DFT results

PBE gives GeSi3 (Cmcm) a calculated direct gap E<sub>g</sub>,dir of 0.538 eV.

Measurements on O3W (phase not stated) find a Debye temperature of 380 K (1 to 55 K, calorimetric, heat capacity). PET-MAD-S 1.6 (machine-learned potential) gives hexagonal O<sub>3</sub>W (P6/mmm, no. 191) a C<sub>44</sub> of 61.41 GPa, a ν (Hill average) of 0.230, a longitudinal sound velocity v<sub>l</sub> (polycrystalline) of 7.032 km s⁻¹, a transverse sound velocity v<sub>t</sub> of the polycrystalline aggregate of 4.163 km s⁻¹ and a Debye temperature Θ<sub>D</sub> from the average sound velocity of 557.9 K.

PET-MAD-S 1.6 (machine-learned potential) gives the (1 1 0) face of tiemannite (HgSe) (11.1 Å thick film) a γ<sub>surf</sub> of 0.22 J/m².

r2SCAN gives AuGaLi (1 1 0) (F-43m, no. 216) (19.1 Å thick film) a vacuum work function of 3.49 eV.

PBEsol gives ordered In<sub>0.5</sub>Al<sub>0.5</sub>N (0 1 0) (Pmc2<sub>1</sub>, no. 26) (11.5 Å thick film) an ionization energy of 5.25 eV.

SCAN predicts that substitutional W on the Hf site (W<sub>Hf</sub>) in GaHf<sub>2</sub>Sb<sub>3</sub> (P-4m2, no. 115) (doped with 12.5% tungsten) has a D(E) averaged from about 0.4 eV below to about 0.4 eV above E<sub>F</sub> of 0.333 states/eV per atom.

AM05 gives HO<sub>2</sub>Y (Pmn2<sub>1</sub>, no. 31) (remark: doubtful: it includes the strain energy of another functional's geometry) a formation energy of -2.61 eV per atom.

PBE predicts that substitutional Nb on the Ta site (Nb<sub>Ta</sub>) in Mo<sub>2</sub>N<sub>3</sub>Ta (Pmm2, no. 25) (doped with 25% niobium) has a lattice parameter a of 2.903 Å, a cell parameter along the b axis of 8.592 Å, a cell parameter along the c axis of 5.030 Å, an average distance from the dopant site to its 6 nearest neighbors of 2.209 Å and a per-atom volume change ΔV/V<sub>0</sub> of -0.084 %.

r2SCAN gives the (11-20) surface of Mn2SeTe (R3m) (8.5 Å film) (remark: not the ground state) an ionization energy of 4.80 eV.

LDA gives Sc2AlInN4 (Pmm2) a mean clamped-ion dielectric constant of 8.428.

LDA predicts that STeTi (P3m1, no. 156) (remark: doubtful: it includes the strain energy of another functional's geometry) has a formation energy of -1.12 eV per atom.

optB88-vdW gives GeMg<sub>8</sub>Si<sub>2</sub>Sn (I4/mmm, no. 139) a mean atomic volume of 22.9 Å^3/atom.

LDA gives MoTi (0 1 0) (Cmmm, no. 65) (18.4 Å thick film) a γ<sub>surf</sub> of 2.52 J/m².

HSE06@PBE predicts that NbO<sub>8</sub>TaY<sub>2</sub> (C2, no. 5) has a calculated electronic band gap of 5.64 eV.

LAK predicts that GaSb (1 1 0) (6.5 Å thick film) (remark: doubtful: it includes the strain energy of another functional's geometry) has a γ<sub>surf</sub> of 0.56 J/m².

In the lab, bulk PbTe (rocksalt, Fm-3m) shows a smallest direct gap of 0.32 eV (300 K, direct). HSE06@PBE predicts that rock salt PbTe (1 1 0) (18.6 Å thick film) has a calculated direct gap E<sub>g</sub>,dir of 1.257 eV.

PBE gives beta-Ge<sub>3</sub>N<sub>4</sub> (0001) (4.7 Å thick film) an ionization energy of 6.10 eV.

PBEsol gives Ge<sub>2</sub>NiPt (0 1 0) (P2<sub>1</sub>/c, no. 14) (8.9 Å thick film) a vacuum work function of 4.76 eV.

Experiment gives CoSi (P213) a work function of 4.87 eV (polycrystal). PBEsol gives B20 CoSi (0 0 1) (P2<sub>1</sub>3, no. 198) (6.6 Å thick film) a vacuum work function of 4.59 eV.

PBEsol gives Au<sub>4</sub>Pd (C2/m, no. 12) a minimum nearest-neighbour distance of 2.819 Å.

AM05 gives a neutral Sn-on-Si antisite (Sn<sub>Si</sub>) (next to 3 C) in C<sub>4</sub>GeSi<sub>3</sub>Sn<sub>2</sub> (Cm, no. 8) (30-atom supercell, referenced to the pure elements) (remark: doubtful: it includes the strain energy of another functional's geometry) an E<sub>form</sub> of 0.55 eV.

PBEsol predicts that NbP (I41md) has a mean atomic volume of 15.6 Å^3/atom.

r2SCAN+rVV10 gives substitutional Sn on the Sb site (Sn<sub>Sb</sub>) in a sheet of Bi<sub>2</sub>Sb<sub>2</sub>SeTe<sub>5</sub> (1 of 4 replaced) (remark: doubtful: it includes the strain energy of another functional's geometry) a substitution energy of -0.01 eV.

CHGNet 0.3.0 (machine-learned potential) predicts that NiO<sub>6</sub>P<sub>2</sub> (P-31m, no. 162) (remark: not the ground state) has a mean atomic volume of 8.7 Å^3/atom.